Simulation summary

electron-induced heterolysis TiF(OH)3 → TiF(OH)2⁺ + OH⁻ in the gas phase / PBE0-D3(BJ)//ωB97X-D3(BJ) (remark: not checked against measurements) / Eth (thermochemical, 0 K) 10.77 eV
h-boron nitride, selenium substitutional on nitrogen / r2SCAN+rVV10 with HSE06 band edges (remark: this method missed its lab check on levels) / zero-phonon line energy E_ZPL for capture of a hole by the defect with charge 0 3.77 eV / E_rel (h⁺ capture at q = 0) 0.61 eV / average phonon energy for hole capture in charge state 0 98 meV / lower limit of the Huang-Rhys parameter for hole capture at q = 0 6.2 / classical energy barrier for hole capture by multiphonon emission at charge 0 4.09 eV / spectral width of the emission at T = 300 K (h⁺ capture, initial q = 0) 0.59 eV
reaction Ti(CH3)Cl3(g) + 7/4 Si2H6(g) → TiSi2(s) + 3/2 SiCl2(g) + 19/4 H2(g) + CH4(g) / ωB97M(2) with measured sublimation enthalpies and rev-vdW-DF2's formation energy of the solid (remark: the same calculation in ωB97M-V missed its lab check) / ΔH_rxn(298 K) -0.07 eV
CsCl-type RuAl Σ3 (112)[1-10] symmetric tilt boundary with Ag replacing Ru, solute concentration per unit boundary area: 1.15 nm⁻² / LAK + Landauer transport (remark: the same calculation in r2SCAN missed its lab check on pure metals' clean boundaries; the solute hardly binds there; the solute's site lies off the boundary plane; may not be converged) / impurity-induced excess boundary resistance (resistance × area) 0.034 fΩ m² / RA product 0.731 fΩ m² / average reflection probability R 49.9 % / area-normalised Landauer conductance, G/A 0.6827 ×10¹⁵ S/m²
Cl_O in a-InGaZnO4, O site originally coordinated by two Ga (1.83, 1.85 Å) and one Zn (1.96 Å), Fermi level at the CBM, referenced to ½Cl2 and ½O2 / HSE06 (relaxed in HSE06) (remark: a learned potential made the glass; not checked against measurements; one site in one model; the ion has left its site, so it's more like an interstitial near a neutral vacancy) / defect formation energy E^f[X^q] for q = -1 3.45 eV
slab model of the orthorhombic Pca21 ZrO2 (001) surface (free-standing, 3 cation layers), polar axis: c, supercell: 1×2, negative-to-positive face transfer: 1 O²⁻ per 53 Å² / PBEsol on r2SCAN+rVV10 geometries (remark: not checked against measurements; it may have no barrier to the lower form; only metastable) / γ_surf (mean of both faces) 1.8 J/m^2 / energy with respect to the bulk monoclinic (P21/c) phase 1032.3 meV per cation / vacuum-level shift on going from the negatively to the positively polarised face 0.63 eV
aqueous-phase Si-N cleavage by HF + AcOH in Si(NH2)2(OH)-NHSiH3 (SiN cluster model), reactants plus 3 explicit H2O, preformed etchant complex conc. 1 M, associative mechanism / ωB97M-V/SMD//B3LYP-D4 (remark: this method missed its lab check) / Gibbs energy ΔG of the 2-fold H-transfer transition state TS4 referenced to the separate reactants at 25 °C -4.0 kJ mol⁻¹ / free energy ΔG of the fourth reaction intermediate referenced to infinitely separated reactants (adduct, 25 °C) -82.3 kJ mol⁻¹ / ΔG of TS5 (Si–N cleavage) vs. separated reactants at 25 °C -59.0 kJ mol⁻¹ / relative Gibbs energy of the post-reaction complex (25 °C, separated reactants as zero) -94.5 kJ mol⁻¹
gaseous InCl(NEtMe), name: chloro(ethylmethylamido)indium / r2SCAN-D4//ωB97X-D3(BJ) (remark: not checked against measurements; the ion is at best metastable) / ionization energy (adiabatic, cation rearranged) 7.27 eV